MnP-type PdSi (Pnma, orthorhombic), (001) face, 12.2 Å slab; PET-OMAD-S (machine-learned potential); surface energy per unit area: 1.68 J/m²
CuRu3 (Pm-3m), (111) surface, 4.3 Å film; r2SCAN (remark: doubtful: it includes the strain energy of another functional's geometry); surface energy per unit area: 1.87 J/m²
CdIn4As4S (R3m, rhombohedral), (11-20) face, 6.5 Å slab; PBE+D3(BJ) (remark: doubtful: it includes the strain energy of another functional's geometry); surface energy per unit area: 0.64 J/m²
MgCd2SeTe2 (P3m1, trigonal), (11-20) face, 4.5 Å slab; PBE; surface energy per unit area: 0.20 J/m²
low quartz (SiO2), (0001) face, 10.9 Å slab; LDA (remark: doubtful: it includes the strain energy of another functional's geometry); surface energy per unit area: 2.63 J/m²; vs experiment: SiO2 (quartz, P3121): mean surface energy = 0.78 J/m² (powder)
Al2PSb (Cm, monoclinic), (010) face, 6.2 Å slab; PBE; surface energy per unit area: 0.66 J/m²
rhombohedral Bi (R-3m), (11-20) surface, 6.9 Å film; PBE; surface energy per unit area: 0.38 J/m²; vs experiment: Bi (phase not stated): mean surface energy = 0.5 J/m² (513 K)
Ga3Al2Sb5 (I-4m2, tetragonal), (100) face, 8.8 Å slab; PBE; surface energy per unit area: 0.49 J/m²